single O$_2$ molecule in an interstitial position in amorphous InGaZnO$_4$ cooled from the melt at 3 K/ps, void-adjacent site whose q = 0 configuration is triplet O$_2$ with neither O metal-bound by DD-PBE0 (remark: a learned potential made the glass; not checked against measurements, and a related check on crystals missed; one site in one model) → transition level (0/2-) below E$_c$ 0.68 eV, acceptor level (0/-) below E$_c$ 0.82 eV, double acceptor level (-/2-) below E$_c$ 0.54 eV
N on O's site in amorphous In-Ga-Zn oxide (In:Ga:Zn = 2:1:2), at an O site originally bonded to Ga at 1.80 Å, Zn at 1.96 Å, In at 2.10 Å by HSE06 hybrid DFT (remark: a learned potential made the glass; not checked against measurements, and a related check on crystals missed; a single hole may be bound too weakly; one site in one model) → donor ionization energy (+/0) 1.19 eV, acceptor level (0/-) below E$_c$ 0.51 eV, donor level (+/0) above E$_v$ 1.07 eV, acceptor ionization energy (0/-) 1.75 eV
interstitial oxygen in amorphous indium gallium zinc oxide (In:Ga:Zn = 5:1:6), at a site where it rests at charge 0 as a peroxide ion, with O bonded to Zn at 1.97 Å, Zn at 1.99 Å, and O bonded to In at 2.15 Å, In at 2.24 Å by HSE06 (relaxed in HSE06) (remark: a learned potential made the glass; not checked against measurements, and a related check on crystals missed; one site in one model) → acceptor level (0/-) below E$_c$ 0.00 eV, double acceptor level (-/2-) below E$_c$ 0.91 eV, transition level (0/2-) above E$_v$ 1.83 eV, acceptor ionization energy (0/-) 2.29 eV, double acceptor level (-/2-) above E$_v$ 1.37 eV
O_i in amorphous Ga$_2$O$_3$, at a site where it rests at charge 0 as a peroxide ion, with O bonded to Ga at 2.14 Å, Ga at 2.16 Å, and O bonded to Ga at 1.84 Å by HISS (remark: a learned potential made the glass; not checked against measurements, and a related check on crystals missed; one site in one model) → transition level (0/2-) below E$_c$ 2.19 eV, transition level (0/2-) above E$_v$ 2.49 eV
molecular O$_2$ at an interstitial site in a-In-Ga-O (In:Ga atomic ratio 1:2), void-adjacent site whose q = 0 configuration is triplet O$_2$ with neither O metal-bound by HSE06 hybrid DFT (remark: a learned potential made the glass; not checked against measurements, and a related check on crystals missed; one site in one model) → acceptor level (0/-) below E$_c$ 1.14 eV
interstitial O$_2$ molecule in a-InGaZnO of composition In:Ga:Zn = 1:1:4, at a site next to a void, relaxing in charge state 0 to triplet O$_2$ with one O–Zn bond of 2.48 Å and the other O not bonded to any metal by HSE06 (relaxed in HSE06) (remark: a learned potential made the glass; not checked against measurements, and a related check on crystals missed; one site in one model) → transition level (0/2-) below E$_c$ 0.57 eV, acceptor level (0/-) below E$_c$ 0.66 eV, double acceptor level (-/2-) below E$_c$ 0.47 eV
N on O's site in amorphous In-Ga oxide (In:Ga = 1:1), at an O site originally bonded to Ga at 1.88 Å, Ga at 1.93 Å, In at 2.17 Å by HISS (remark: a learned potential made the glass; not checked against measurements, and a related check on crystals missed; a single hole may be bound too weakly; one site in one model) → donor ionization energy (+/0) 0.83 eV, acceptor level (0/-) below E$_c$ 1.10 eV, donor level (+/0) above E$_v$ 2.96 eV, acceptor ionization energy (0/-) 2.68 eV
single N-for-O substitution in an amorphous oxide with cation composition In:Ga:Zn = 2:3:1, site average by HSE06 (relaxed in HSE06) (remark: a learned potential made the glass; not checked against measurements, and a related check on crystals missed) → donor ionization energy (+/0) 0.92 eV, acceptor level (0/-) below E$_c$ 1.21 eV, transition level (+/-) above E$_v$ 1.64 eV, donor level (+/0) above E$_v$ 1.80 eV, acceptor ionization energy (0/-) 1.49 eV
N-for-O substitution in amorphous Ga-Zn oxide with 1 Ga to every 5 Zn, original O-site coordination: 1 Ga + 2 Zn at 1.81, 1.86 and 1.92 Å, respectively by HSE06 hybrid DFT (remark: a learned potential made the glass; not checked against measurements, and a related check on crystals missed; a single hole may be bound too weakly; one site in one model; includes a lasting rearrangement of the glass) → donor ionization energy (+/0) 0.41 eV, donor level (+/0) above E$_v$ 2.13 eV
N-for-O substitution in amorphous In-Zn oxide with 1 In to every 5 Zn, at an O position whose bonds measured 2.08 and 2.08 Å to Zn and 2.20 and 2.31 Å to In before the defect was created by r2SCAN meta-GGA (remark: a learned potential made the glass; not checked against measurements, and a related check on crystals missed; a single hole may be bound too weakly; one site in one model) → donor ionization energy (+/0) 0.57 eV, acceptor level (0/-) below E$_c$ 0.42 eV, donor level (+/0) above E$_v$ 0.38 eV, acceptor ionization energy (0/-) 0.53 eV
vacancy of B beside an adatom of H in free-standing monolayer h-BN by r2SCAN+rVV10 (remark: the conduction band edge is a weakly bound state; such values missed their lab check) → acceptor level (0/-) below E$_c$ 3.30 eV
oxygen interstitial defect in a-In-Zn-O, In/Zn = 5/1, at a site where it relaxes in charge state 0 to a peroxide ion, with O–In bonds of 2.11 and 2.17 Å on one O and 2.12 and 2.16 Å on the other by DD-PBE0 (remark: a learned potential made the glass; not checked against measurements, and a related check on crystals missed; one site in one model; includes a lasting rearrangement of the glass) → transition level (0/2-) below E$_c$ 0.73 eV, transition level (0/2-) above E$_v$ 1.93 eV